Computed values

formula & space group & case & functional & remark & result \\
\hline
cubic K$_2$MnF$_6$ & - & (111) face, K termination above 3 F & r2SCAN+U & - & sphere-integrated magnetic moment of the topmost manganese atoms 2.50 Bohr magnetons \\
VWO$_4$ & #65 & (100) face, O termination above VWO$_2$ & r2SCAN & - & sphere-integrated magnetic moment of the topmost vanadium atoms 1.00 Bohr magnetons \\
TlFe$_2$Se$_2$ & #63 & (110) face, Se termination above Tl & r2SCAN & - & sphere-integrated magnetic moment of the topmost iron atoms 3.12 Bohr magnetons \\
KYbS$_2$ & #166 & (0001) face, a half layer of K termination above S & r2SCAN & - & sphere-integrated magnetic moment of the topmost ytterbium atoms 0.75 Bohr magnetons \\
GdTi$_2$O$_5$ & #55 & (101) face, Ti termination above GdO$_2$, pattern: 2 of 2 that end so & r2SCAN+U & - & sphere-integrated magnetic moment of the topmost gadolinium atoms 6.84 Bohr magnetons; sphere-integrated magnetic moment of the topmost titanium atoms 0.43 Bohr magnetons \\
Ti$_2$MnFe & #225 & (110) face, Ti$_2$MnFe termination above Ti$_2$MnFe & r2SCAN & - & sphere-integrated magnetic moment of the topmost titanium atoms 1.18 Bohr magnetons; sphere-integrated magnetic moment of the topmost manganese atoms 3.48 Bohr magnetons; sphere-integrated magnetic moment of the topmost iron atoms 2.51 Bohr magnetons \\
Sr$_2$CuO$_2$(CO$_3$) & #87 & (001) face, a half layer of O termination above a half layer of O$_4$C$_4$, a half layer of O and Sr & r2SCAN & - & sphere-integrated magnetic moment of the topmost copper atoms 0.49 Bohr magnetons \\
Ni$_3$Pd$_2$ & #166 & (10$\bar{1}$1) face, Ni termination above Pd, Ni and Pd & r2SCAN & - & sphere-integrated magnetic moment of the topmost nickel atoms 0.94 Bohr magnetons \\
Mn3WO6 & R-3 & (11-20) surface, ending in half a plane of Mn over 2 O & r2SCAN+U & - & sphere-integrated magnetic moment of the topmost manganese atoms 3.77 Bohr magnetons \\
Co & Fm-3m & (110) surface, ending in half a plane of Co over Co & r2SCAN & - & sphere-integrated magnetic moment of the topmost cobalt atoms 2.04 Bohr magnetons \\
BaMgCoF$_6$ & #15 & (112) face, 4 F termination above MgCo & r2SCAN+U & - & sphere-integrated magnetic moment of the topmost cobalt atoms 2.57 Bohr magnetons \\
TbCo4B4 & P4_2/nmc & (100) surface, outermost layer B, subsurface half a plane of Co and TbCo2B2 & r2SCAN & 4f moments left out & sphere-integrated magnetic moment of the topmost cobalt atoms 1.21 Bohr magnetons \\